First-principles data

compound  method  remark  valence band offset ΔEv (positive if lower in the substrate) [eV]  conduction band offset ΔEc (positive if lower in the substrate) [eV]
Fm-3m SrO(100) on P4mm BaTiO3(100)  r2SCAN+rVV10 with HSE06 band edges  -  0.178  1.67
R-3 CaSnF6(01-12) on F-43m AlAs(110)  r2SCAN+rVV10 with HSE06 band edges  -  -6.45  -0.464
Fm-3m Li2Se(110) on Fd-3m Ge(110), fit 2  r2SCAN+rVV10 with HSE06 band edges  -  -2.42  0.583
TiO2(101) [I4_1/amd]/SiO2(100) [I-42d] interface, lattice match 2  r2SCAN+rVV10 with HSE06 band edges  -  0.548  -3.69
cubic ZnTe(110)/orthorhombic SrGd2O4(100) interface, lattice match 2  r2SCAN+rVV10 with HSE06 band edges  4f levels left out  0.896  -2.16
Pm-3m LaAlO3(100) on I-42d CaGeN2(001)  r2SCAN+rVV10 with HSE06 band edges  -  -1.28  -0.420
cubic antiperovskite Ca3PN(110)/cubic Si(110) interface  r2SCAN+rVV10 with HSE06 band edges  -  0.0758  0.578
orthorhombic Zn2SnO4(001) [spinel (100)]/tetragonal AuI(001) interface  r2SCAN+rVV10 with HSE06 band edges  -  -1.39  -0.678
zinc-blende BN(110)/cubic GaN(110) interface  r2SCAN+rVV10 with HSE06 band edges  -  0.681  3.47
Fm-3m MgO(100) on Fm-3m HfO2(111)  r2SCAN+rVV10 with HSE06 band edges  -  0.323  1.58
SiO2(100) [P4_12_12]/tetragonal RbN3(112) interface  r2SCAN+rVV10 with HSE06 band edges  -  -2.11  -0.111
cubic spinel ZnAl2S4(100)/hexagonal CdS(11-20) interface  r2SCAN+rVV10 with HSE06 band edges  -  -0.483  0.738